Relaxed structures from a DFT study of interstitial In near the interface of amorphous Al2O3 on amorphous InGa3Zn2O8

They can include metastable forms and reference structures, such as a clean host or a free molecule. Learned potentials proposed many of the starting structures, and made any amorphous part.

A periodic cell (Al52Ga30In11O158Zn20, charge +1), relaxed in r2SCAN:
271
Lattice="11 0 0 0 11 0 0 0 25.3497" pbc="T T T"
Ga 8.357 3.852 0.224
O 7.875 9.372 0.256
O 0.298 9.905 0.308
In 2.509 3.894 0.461
Zn 7.54 0.31 0.687
Zn 3.608 0.658 0.681
O 5.615 7.193 0.778
Ga 9.606 9.082 0.938
Ga 5.54 5.211 0.964
Ga 3.455 7.336 1.02
O 8.989 5.41 1.125
O 5.814 3.164 1.228
O 3.692 5.461 1.183
In 0.007 6.175 1.234
O 1.531 7.714 1.21
O 8.978 2.762 1.612
O 3.04 2.276 1.684
Zn 10.921 2.871 1.694
O 3.345 10.064 1.715
O 0.414 1 1.76
Zn 1.494 9.671 1.896
O 6.31 0.313 2.193
O 9.03 10.528 2.171
O 0.831 4.447 2.306
O 9.895 7.771 2.324
Ga 6.041 2.048 2.625
Zn 8.332 6.389 2.689
O 6.05 5.461 2.79
O 3.959 7.797 2.813
Ga 10.372 0.35 3.129
O 7.297 7.969 3.073
Zn 8.665 3.626 3.243
Ga 5.665 7.242 3.293
Ga 3.918 9.825 3.435
Ga 2.865 1.976 3.456
In 7.362 9.975 3.47
O 0.434 9.804 3.593
O 4.686 2.505 3.897
Zn 4.816 4.55 3.914
O 1.003 6.712 3.872
O 7.274 2.373 3.995
Ga 10.743 8.05 3.951
O 2.922 0.303 4.116
Ga 1.321 4.809 4.052
O 8.787 5.212 4.205
O 10.061 1.79 4.268
Zn 2.834 7.12 4.373
O 5.492 9.769 4.387
O 1.797 2.925 4.563
O 3.159 5.192 4.68
O 8.644 10.638 5.032
O 3.053 8.887 5.07
Zn 1.673 10.29 5.106
Ga 8.391 1.484 5.209
O 5.315 7.17 5.159
Ga 5.587 2.423 5.572
O 5.968 4.248 5.609
O 10.085 7.998 5.631
Zn 10.835 2.88 5.77
O 0.586 4.691 5.788
Ga 4.763 8.819 5.932
In 7.891 4.981 6.069
O 6.808 1.243 6.355
O 8.869 2.893 6.419
In 2.538 3.862 6.496
Zn 4.917 5.86 6.469
Zn 10.825 6.317 6.542
O 0.638 10.234 6.676
O 4.146 2.403 6.752
In 9.207 9.557 6.776
O 4.688 10.399 6.988
O 7.188 9.12 7.293
O 1.073 2.464 7.359
O 9.227 5.736 7.366
O 1.454 6.988 7.39
Ga 6.433 10.769 7.527
Zn 1.551 0.582 7.677
O 6.443 5.831 7.744
O 4.346 7.936 7.689
Ga 0.953 8.677 7.721
O 3.728 5.044 7.763
O 8.852 0.251 8.335
In 8.031 2.226 8.278
O 10.23 8.72 8.42
Ga 4.488 1.816 8.454
Ga 3.91 9.679 8.574
Zn 2.949 6.67 8.654
O 3.186 0.613 8.839
In 6.245 7.742 8.774
O 6.167 1.098 8.858
O 2.155 9.282 8.934
Ga 5.52 4.725 9.027
Ga 0.463 2.642 9.125
Zn 8.672 5.354 9.111
O 9.716 3.105 9.333
O 0.409 0.75 9.426
O 7.261 3.906 9.387
O 5.42 9.536 9.646
O 4.529 3.208 9.674
O 1.613 3.9 9.842
O 7.957 7.239 9.871
Ga 9.717 7.848 9.93
O 4.976 6.23 9.973
Ga 9.668 10.988 10.062
O 10.271 6.136 10.245
Zn 1.917 10.871 10.261
Zn 6.058 0.019 10.695
O 2.353 6.867 10.73
Ga 3.093 3.281 10.809
O 7.952 0.092 11.024
O 10.11 9.331 11.027
In 9.033 3.255 11.273
In 0.876 5.363 11.267
O 2.939 9.799 11.422
O 2.341 1.75 11.513
O 10.155 1.109 11.662
Ga 4.261 6.466 11.677
Zn 7.634 6.567 11.688
O 3.463 4.661 12.008
Ga 2.175 8.292 12.001
O 5.042 1.034 12.073
O 10.931 3.541 12.112
O 8.272 4.886 12.24
O 5.905 7.186 12.305
Ga 0.776 1.592 12.534
Zn 3.372 0.263 12.6
Ga 8.531 0.62 12.683
O 7.72 2.355 12.757
Ga 9.904 8.93 12.882
O 8.389 7.911 12.956
O 0.621 8.152 13.041
O 3.41 7.427 13.092
Ga 5.93 2.054 13.252
O 0.64 5.536 13.38
O 1.593 0.033 13.453
Ga 6.654 8.364 13.55
O 5.925 3.838 13.693
Al 7.75 4.229 13.78
Zn 4.042 4.313 13.762
O 6.674 10.197 13.772
Al 0.005 3.992 13.94
O 0.86 2.451 14.146
Al 0.667 6.955 14.366
O 9.85 9.747 14.517
O 9.352 3.757 14.657
O 7.475 5.669 14.822
In 9.647 0.835 14.922
Al 3.69 7.533 14.903
O 5.564 1.5 15.053
O 4.174 5.741 15.101
O 5.76 7.677 15.098
O 3.316 9.371 15.067
Al 1.911 10.501 15.099
Al 6.464 10.957 15.339
O 3.222 3.432 15.425
O 2.053 6.821 15.364
O 10.317 7.156 15.449
Al 5.862 5.841 15.664
O 0.774 4.281 15.781
Al 8.693 6.514 15.846
Al 1.46 2.5 15.874
Al 2.479 5.136 15.885
O 2.315 0.951 16.029
O 7.999 0.297 16.141
Al 10.018 8.876 16.088
O 0.703 9.671 16.131
Al 4.765 2.753 16.156
O 8.283 8.235 16.175
O 10.649 1.909 16.41
Al 9.77 3.562 16.525
O 5.811 4.164 16.503
O 5.71 9.865 16.471
Al 4.049 9.435 16.708
Al 6.597 8.299 16.762
O 8.967 5.16 16.973
O 4.032 7.708 16.976
O 8.094 2.847 17.094
O 6.708 6.426 17.197
Al 7.306 4.407 17.44
O 2.602 5.309 17.622
Al 7.959 1.198 17.652
O 4.376 1.978 17.652
O 2.969 10.246 17.714
O 1.677 2.644 17.79
Al 1.238 9.659 17.841
Al 2.75 1.071 17.94
O 10.248 9.123 18.148
Al 2.913 6.992 18.155
O 10.397 3.546 18.293
O 1.47 7.988 18.288
O 6.514 0.61 18.421
Al 1.259 4.358 18.445
Al 10.968 1.821 18.452
O 6.867 8.589 18.494
O 0.967 0.257 18.584
O 9.39 0.831 18.6
O 0.19 5.776 18.628
Al 9.527 5.103 19.012
Al 7.297 6.886 18.962
Al 10.822 7.47 19.01
O 7.556 4.823 19.135
O 9.048 6.904 19.095
Al 5.169 1.592 19.254
Al 9.511 10.25 19.399
Al 6.411 10.079 19.48
O 3.457 0.992 19.696
O 4.761 9.38 19.7
O 3.535 6.806 19.778
O 1.972 4.274 20.122
O 6.026 6.482 20.133
O 0.547 1.944 20.216
O 6.023 2.941 20.152
O 8.018 10.082 20.277
Al 1.037 0.208 20.487
Al 6.207 4.736 20.568
O 2.158 9.787 20.614
O 5.751 0.492 20.699
O 9.844 4.752 20.724
O 0.237 7.527 20.731
Al 4.957 7.86 20.666
Al 3.835 10.517 20.709
O 10.515 10.341 20.806
Al 3.018 5.531 20.865
Al 1.381 3.031 21.265
O 4.447 4.637 21.432
Al 6.633 1.847 21.508
Al 0.117 5.845 21.591
Al 1.791 8.186 21.564
O 6.301 8.627 21.644
O 3.65 8.201 21.911
Al 7.686 9.578 21.947
O 8.319 2.356 21.977
O 1.869 6.283 21.961
O 7.259 4.897 22.065
Al 8.937 4.212 22.171
O 1.068 0.468 22.288
O 2.769 2.47 22.279
O 0.493 3.995 22.408
O 3.974 10.931 22.521
Al 10.706 10.203 22.62
Al 4.202 3.421 22.702
O 9.866 6.029 22.841
O 9.183 9.061 22.754
O 7.195 0.108 22.895
O 5.696 2.485 22.874
Al 2.553 0.846 23.064
O 0.91 8.874 23.067
Al 8.533 1.384 23.476
Al 6.648 5.781 23.481
O 5.074 6.404 23.483
Al 4.286 7.926 23.505
Al 5.455 10.806 23.537
Al 9.319 7.481 23.589
O 10.024 0.486 23.909
O 9.323 3.724 23.945
Al 0.087 3.979 24.083
O 7.648 7.125 24.081
O 5.456 9.152 24.181
O 4.103 3.498 24.465
O 2.158 0.559 24.718
O 2.965 8.029 24.663
Al 5.753 2.598 24.787
Al 1.145 8.403 24.8
O 5.189 0.863 24.922
O 7.583 1.934 24.881
O 6.692 4.581 24.85
O 0.989 5.175 24.995
O 10.356 7.715 25.011
O 0.565 2.609 25.1
Al 6.645 8.207 25.107
Al 0.456 0.761 25.247

A periodic cell (Al52Ga30In11O158Zn20, charge +1), relaxed in r2SCAN:
271
Lattice="11 0 0 0 11 0 0 0 25.3497" pbc="T T T"
Ga 8.38 3.8 0.188
O 7.885 9.351 0.267
O 0.315 9.88 0.302
In 2.544 3.888 0.453
Zn 7.566 0.3 0.683
Zn 3.625 0.65 0.695
O 5.662 7.174 0.809
Ga 9.626 9.059 0.924
Ga 5.578 5.198 0.976
Ga 3.467 7.316 1.033
O 9.008 5.357 1.085
O 5.843 3.158 1.236
O 3.726 5.444 1.194
In 0.018 6.148 1.22
O 1.544 7.689 1.214
O 9.074 2.676 1.514
O 0.469 0.967 1.749
O 3.067 2.278 1.699
Zn 0.016 2.845 1.657
O 3.372 10.051 1.725
Zn 1.521 9.658 1.883
O 6.357 0.322 2.209
O 9.06 10.502 2.158
O 0.857 4.439 2.312
O 9.911 7.738 2.306
Ga 6.086 2.056 2.642
Zn 8.338 6.353 2.626
O 6.072 5.446 2.82
O 3.973 7.776 2.823
Ga 10.405 0.325 3.103
O 7.335 7.921 3.123
Zn 8.824 3.516 3.152
Ga 5.681 7.234 3.308
Ga 3.932 9.81 3.446
Ga 2.888 1.97 3.469
In 7.389 9.941 3.451
O 0.46 9.781 3.579
O 4.721 2.501 3.918
Zn 4.818 4.542 3.918
O 1.039 6.704 3.897
Ga 10.762 8.028 3.928
O 7.349 2.416 3.971
O 2.948 0.3 4.127
Ga 1.329 4.804 4.061
O 8.95 5.137 4.059
O 10.084 1.771 4.234
Zn 2.869 7.108 4.413
O 5.517 9.741 4.375
O 1.807 2.91 4.577
O 3.175 5.168 4.711
O 8.662 10.61 5.011
O 3.076 8.89 5.077
Zn 1.685 10.279 5.1
Ga 8.405 1.444 5.181
O 5.292 7.166 5.176
Ga 5.579 2.419 5.604
O 6.024 4.242 5.64
O 10.084 7.981 5.596
Zn 10.905 2.816 5.752
O 0.589 4.673 5.797
In 8.023 4.804 5.846
Ga 4.79 8.838 5.947
O 6.812 1.226 6.31
O 8.919 2.821 6.407
In 2.532 3.892 6.533
Zn 4.997 5.838 6.478
Zn 10.837 6.327 6.522
O 0.64 10.225 6.661
O 4.151 2.449 6.779
In 9.172 9.503 6.762
O 4.685 10.442 6.975
O 9.188 5.688 7.213
O 7.12 9.095 7.232
O 1.089 2.468 7.391
O 1.474 6.975 7.378
Ga 6.44 10.775 7.525
Zn 1.545 0.572 7.672
O 4.308 7.998 7.718
Ga 0.965 8.671 7.7
O 3.758 5.074 7.783
O 6.404 5.888 7.866
O 8.826 0.147 8.291
In 8.062 2.179 8.28
O 10.227 8.582 8.345
Ga 4.493 1.847 8.476
Ga 3.894 9.757 8.574
Zn 2.946 6.712 8.683
O 3.189 0.645 8.845
O 6.195 1.158 8.822
Zn 8.235 5.592 8.793
In 6.15 7.83 8.812
O 2.139 9.32 8.919
Ga 5.397 4.77 9.067
Ga 0.45 2.608 9.169
O 0.413 0.712 9.398
O 9.683 2.89 9.379
O 7.241 3.941 9.397
O 5.453 9.672 9.62
O 4.511 3.221 9.714
O 7.902 7.31 9.828
O 1.606 3.853 9.887
Ga 9.724 7.752 9.884
O 4.885 6.287 10.016
Ga 9.724 10.956 10.038
O 10.157 6.01 10.215
Zn 1.937 10.909 10.295
Zn 6.199 0.122 10.682
O 2.267 6.874 10.736
Ga 3.086 3.258 10.875
O 10.039 9.248 10.94
O 8.094 0.36 10.979
In 8.844 3.826 11.01
In 0.82 5.34 11.245
O 2.958 9.764 11.398
O 2.414 1.686 11.544
Ga 4.178 6.492 11.728
Zn 7.518 6.811 11.681
O 10.483 0.701 11.82
O 5.144 1.084 12.045
O 10.676 3.582 12.016
O 3.453 4.663 12.035
Ga 2.107 8.308 12.008
O 8.166 5.186 12.315
O 5.777 7.334 12.308
Zn 3.588 0.135 12.609
Ga 8.771 1.022 12.568
O 7.746 2.622 12.602
Ga 0.964 1.352 12.673
Ga 9.85 9.026 12.825
O 8.273 8.111 12.949
O 0.531 8.134 12.998
O 3.298 7.422 13.135
Ga 6.02 2.084 13.26
O 0.672 5.468 13.365
O 1.846 10.942 13.538
Ga 6.538 8.449 13.605
O 5.91 3.857 13.731
Al 10.9 3.937 13.789
Zn 4.028 4.309 13.794
Al 7.725 4.306 13.761
O 6.426 10.241 13.836
O 0.876 2.482 14.085
Al 0.638 6.917 14.314
O 9.862 9.85 14.464
O 9.323 3.806 14.64
In 9.497 0.903 14.936
O 7.436 5.689 14.875
Al 3.637 7.516 14.95
O 5.55 1.557 15.07
O 4.147 5.748 15.122
O 5.737 7.691 15.159
O 3.344 9.321 15.162
Al 1.975 10.462 15.21
O 3.183 3.443 15.444
O 1.988 6.804 15.379
O 10.268 7.17 15.361
Al 6.365 10.984 15.4
Al 5.829 5.869 15.72
O 0.715 4.255 15.836
Al 1.423 2.501 15.868
Al 2.413 5.124 15.901
Al 8.668 6.532 15.864
Al 10.016 8.895 15.981
O 2.294 0.967 16.059
O 0.686 9.641 16.146
O 7.933 0.286 16.169
Al 4.739 2.789 16.181
O 8.3 8.277 16.179
O 10.632 1.91 16.38
Al 9.833 3.615 16.498
O 5.784 4.195 16.561
O 5.688 9.87 16.569
Al 6.628 8.327 16.794
Al 4.05 9.369 16.816
O 8.986 5.182 16.986
O 4.016 7.645 17.036
O 8.11 2.856 17.065
O 6.74 6.458 17.223
Al 7.326 4.407 17.432
O 2.578 5.283 17.635
Al 7.95 1.222 17.665
O 4.356 1.975 17.662
O 2.916 10.232 17.713
O 1.65 2.629 17.811
Al 2.722 1.065 17.948
Al 1.179 9.634 17.877
Al 2.882 6.951 18.193
O 10.267 9.124 18.221
O 10.388 3.543 18.303
O 1.463 7.969 18.323
O 6.513 0.633 18.45
Al 10.957 1.821 18.463
Al 1.243 4.339 18.463
O 6.897 8.599 18.529
O 0.946 0.252 18.603
O 9.382 0.838 18.605
O 0.19 5.768 18.669
Al 9.526 5.092 19.029
Al 7.304 6.887 18.982
Al 10.811 7.467 19.047
O 7.559 4.803 19.139
O 9.047 6.891 19.136
Al 5.149 1.591 19.26
Al 9.51 10.263 19.421
Al 6.413 10.086 19.499
O 3.442 0.978 19.704
O 4.755 9.371 19.685
O 3.535 6.787 19.803
O 1.99 4.259 20.131
O 6.029 6.471 20.142
O 0.541 1.938 20.235
O 6.01 2.929 20.165
O 8.017 10.111 20.303
Al 1.036 0.203 20.501
Al 6.213 4.722 20.565
O 2.155 9.777 20.629
O 5.727 0.477 20.71
O 9.851 4.727 20.738
Al 4.957 7.851 20.662
Al 3.836 10.505 20.715
O 0.234 7.511 20.767
O 10.511 10.348 20.833
Al 3.025 5.513 20.889
Al 1.405 3.013 21.268
Al 6.63 1.825 21.506
O 4.458 4.629 21.454
Al 0.131 5.818 21.606
Al 1.796 8.171 21.574
O 6.302 8.627 21.636
O 3.659 8.194 21.917
O 8.316 2.332 21.96
O 1.881 6.274 21.981
Al 7.692 9.567 21.957
O 7.263 4.879 22.066
Al 8.932 4.179 22.161
O 1.077 0.459 22.307
O 2.789 2.445 22.285
O 0.539 3.994 22.406
O 3.983 10.907 22.535
Al 10.713 10.187 22.631
Al 4.218 3.398 22.704
O 9.19 9.04 22.763
O 7.203 0.092 22.907
O 5.705 2.459 22.88
O 9.881 5.989 22.865
Al 2.568 0.824 23.073
O 0.924 8.863 23.078
Al 8.549 1.38 23.468
Al 6.657 5.764 23.481
O 5.09 6.4 23.511
Al 4.298 7.92 23.509
Al 5.466 10.794 23.547
Al 9.334 7.455 23.584
O 10.03 0.468 23.92
O 9.352 3.655 23.913
Al 0.111 3.955 24.069
O 7.662 7.108 24.078
O 5.47 9.138 24.191
O 4.124 3.482 24.468
O 2.186 0.524 24.728
O 2.984 8.013 24.676
Al 5.767 2.583 24.79
O 6.711 4.559 24.844
Al 1.162 8.382 24.801
O 5.205 0.849 24.938
O 7.585 1.923 24.87
O 1.008 5.148 24.996
O 10.372 7.69 25.008
O 0.617 2.583 25.073
Al 6.66 8.186 25.105
Al 0.478 0.734 25.233

A periodic cell (Al52Ga30In11O158Zn20, charge +2, net moment 1 μB), relaxed in r2SCAN:
271
Lattice="11 0 0 0 11 0 0 0 25.3497" pbc="T T T"
Ga 8.353 3.896 0.236
O 7.853 9.391 0.245
O 0.284 9.925 0.303
In 2.509 3.912 0.441
Zn 7.517 0.335 0.695
Zn 3.607 0.692 0.686
O 5.608 7.205 0.757
Ga 9.583 9.115 0.93
Ga 5.534 5.236 0.962
Ga 3.433 7.346 1.01
O 5.787 3.205 1.215
O 3.679 5.476 1.181
O 8.948 5.461 1.161
In 10.978 6.204 1.248
O 1.513 7.736 1.216
O 8.962 2.83 1.641
O 3 2.305 1.685
Zn 10.905 2.893 1.701
O 3.295 10.12 1.737
O 0.38 1.018 1.768
Zn 1.451 9.703 1.907
O 8.976 10.57 2.143
O 6.249 0.367 2.185
O 0.777 4.48 2.334
O 9.855 7.813 2.332
Ga 6.005 2.106 2.623
Zn 8.3 6.445 2.728
O 6.008 5.496 2.801
O 3.925 7.833 2.787
Ga 10.301 0.389 3.125
O 7.246 8.007 3.113
Zn 8.619 3.747 3.246
Ga 5.616 7.274 3.302
In 7.271 10.019 3.438
Ga 2.798 2.017 3.455
Ga 3.856 9.886 3.452
O 0.367 9.839 3.6
O 4.623 2.558 3.875
Zn 4.738 4.596 3.889
O 0.925 6.731 3.902
O 7.239 2.482 3.96
Ga 10.693 8.088 3.961
O 2.864 0.358 4.146
Ga 1.249 4.831 4.079
O 10.015 1.823 4.282
O 8.715 5.293 4.291
Zn 2.776 7.15 4.293
O 5.415 9.81 4.417
O 1.732 2.953 4.589
O 3.088 5.226 4.695
O 2.939 8.914 5.037
O 8.566 10.7 4.953
O 5.185 7.22 5.149
Zn 1.591 10.348 5.105
Ga 8.316 1.556 5.17
Ga 5.48 2.494 5.556
O 5.87 4.301 5.625
O 10.048 8.032 5.662
Zn 10.747 2.891 5.794
O 0.512 4.705 5.829
Ga 4.617 8.839 5.941
O 6.689 1.266 6.226
In 7.782 5.05 6.158
O 8.783 2.932 6.435
Zn 4.766 5.895 6.421
In 2.438 3.878 6.52
Zn 10.715 6.314 6.562
O 4.036 2.436 6.739
In 9.066 9.587 6.661
O 0.552 10.323 6.681
O 4.51 10.435 6.979
O 7.057 9.174 7.226
Ga 6.277 10.82 7.339
O 0.946 2.46 7.433
O 9.142 5.784 7.488
O 1.252 7.036 7.526
Zn 1.554 0.611 7.68
O 6.302 5.985 7.668
O 4.195 7.995 7.737
Ga 0.82 8.755 7.709
O 3.621 5.093 7.772
O 8.813 0.29 8.087
In 7.969 2.226 8.287
Ga 4.4 1.893 8.446
O 10.073 8.945 8.48
Ga 3.817 9.716 8.616
O 6.088 1.127 8.73
Zn 2.814 6.692 8.718
In 6.163 7.8 8.763
O 3.109 0.697 8.882
Ga 5.401 4.808 8.923
O 2.01 9.443 8.888
O 7.089 3.937 9.101
Ga 0.345 2.667 9.191
Zn 8.741 5.04 9.184
O 9.584 3.087 9.536
O 0.227 0.818 9.704
O 4.468 3.269 9.661
O 5.369 9.603 9.651
Ga 9.648 10.749 9.681
O 1.546 3.906 9.863
Ga 9.548 7.835 9.87
O 4.865 6.284 9.974
O 7.779 7.427 10.005
Zn 1.849 10.926 10.312
O 9.978 6.122 10.367
Zn 6.112 0.165 10.473
O 2.038 6.842 10.656
O 8.168 0.58 10.756
Ga 3.054 3.332 10.823
O 10.036 9.328 10.963
In 0.674 5.339 11.245
O 2.926 9.748 11.328
O 2.469 1.721 11.518
In 9.172 2.579 11.603
Zn 7.934 6.287 11.64
Ga 4.506 6.327 11.77
Ga 2.202 8.208 11.912
O 5.266 0.926 12.071
O 0.027 3.445 12.12
O 3.589 4.626 12.063
O 8.274 4.413 12.167
Zn 3.584 0.121 12.501
O 6.171 6.752 12.457
Ga 8.079 10.818 12.535
O 10.262 0.964 12.653
Ga 1.051 1.503 12.703
Ga 9.97 8.995 12.847
O 3.578 7.452 12.955
O 8.599 7.723 12.983
O 0.69 8.236 13.068
O 7.88 1.558 13.298
Ga 6.054 1.899 13.375
O 0.437 5.593 13.358
O 1.914 0.016 13.507
Ga 6.864 8.061 13.598
O 6.116 3.682 13.716
Zn 4.194 4.195 13.792
Al 7.844 4.264 13.846
O 6.751 9.987 13.761
Al 0.102 3.971 13.932
O 1.124 2.549 14.171
Al 0.664 6.992 14.357
O 9.791 9.924 14.469
O 9.418 3.609 14.625
In 9.665 1.035 14.74
O 7.582 5.704 14.825
Al 3.776 7.504 14.797
O 4.271 5.716 15.039
O 5.517 1.374 15.107
O 5.823 7.636 15.108
O 3.421 9.296 15.094
O 2.138 6.778 15.223
Al 2.071 10.488 15.157
Al 6.519 10.884 15.339
O 3.32 3.439 15.469
O 10.37 7.26 15.495
Al 5.924 5.83 15.69
O 0.822 4.309 15.785
Al 1.558 2.509 15.911
Al 2.549 5.137 15.865
Al 8.765 6.568 15.922
O 8.07 0.371 16.011
Al 10.037 8.996 16.049
O 2.411 0.961 16.072
O 8.305 8.302 16.134
O 0.75 9.701 16.078
Al 4.824 2.715 16.198
O 10.721 1.917 16.327
Al 9.866 3.551 16.535
O 5.894 4.145 16.491
O 5.778 9.82 16.483
Al 4.123 9.352 16.747
Al 6.648 8.273 16.796
O 9.051 5.138 16.938
O 4.146 7.634 17.023
O 8.173 2.835 17.078
O 6.832 6.415 17.181
Al 7.391 4.382 17.441
Al 8.023 1.176 17.6
O 2.656 5.309 17.603
O 4.432 1.978 17.697
O 3.006 10.205 17.677
O 1.727 2.641 17.801
Al 1.263 9.65 17.808
Al 2.809 1.04 17.958
O 10.303 9.139 18.116
Al 2.97 6.975 18.172
O 1.519 7.972 18.236
O 10.451 3.524 18.294
O 6.588 0.581 18.391
Al 1.325 4.354 18.448
O 9.456 0.811 18.545
Al 0.029 1.808 18.462
O 6.929 8.559 18.516
O 1.032 0.251 18.573
O 0.247 5.758 18.616
Al 9.593 5.088 19.018
Al 7.359 6.859 18.988
O 9.112 6.894 19.048
Al 10.883 7.459 18.977
O 7.622 4.819 19.128
Al 5.234 1.562 19.267
Al 9.561 10.249 19.386
Al 6.461 10.055 19.499
O 3.508 0.953 19.699
O 4.793 9.366 19.669
O 3.562 6.797 19.8
O 2.001 4.276 20.135
O 6.056 6.458 20.119
O 0.587 1.933 20.216
O 6.076 2.926 20.154
O 8.076 10.099 20.271
Al 1.083 0.197 20.485
Al 6.231 4.716 20.575
O 2.183 9.769 20.6
O 5.813 0.475 20.686
O 9.883 4.755 20.728
O 0.285 7.517 20.702
Al 4.994 7.85 20.657
Al 3.861 10.476 20.713
O 10.559 10.336 20.793
Al 3.046 5.527 20.889
Al 1.394 3.033 21.276
O 4.478 4.622 21.427
Al 6.678 1.833 21.522
Al 0.15 5.854 21.597
Al 1.815 8.188 21.564
O 6.354 8.643 21.58
O 3.684 8.233 21.899
Al 7.72 9.602 21.94
O 8.354 2.372 21.991
O 1.901 6.291 21.981
O 7.283 4.905 22.061
Al 8.962 4.228 22.178
O 1.099 0.46 22.281
O 2.786 2.467 22.274
O 0.512 4 22.421
O 3.999 10.943 22.512
Al 10.73 10.214 22.615
Al 4.222 3.408 22.693
O 9.886 6.051 22.83
O 9.206 9.081 22.753
O 7.213 0.131 22.889
O 5.716 2.479 22.87
Al 2.574 0.848 23.066
O 0.92 8.873 23.062
O 5.085 6.425 23.445
Al 8.555 1.405 23.493
Al 6.655 5.793 23.469
Al 4.284 7.939 23.505
Al 5.47 10.828 23.54
Al 9.328 7.497 23.583
O 10.047 0.508 23.902
O 9.329 3.762 23.963
Al 0.092 3.999 24.095
O 7.655 7.14 24.062
O 5.466 9.163 24.151
O 4.108 3.51 24.45
O 2.161 0.576 24.718
O 2.959 8.042 24.66
Al 5.762 2.619 24.785
O 6.692 4.601 24.842
Al 1.134 8.418 24.804
O 5.193 0.881 24.925
O 7.591 1.954 24.89
O 0.978 5.2 25.013
O 10.345 7.733 25.017
O 0.571 2.631 25.11
Al 6.644 8.214 25.089
Al 0.457 0.782 25.25
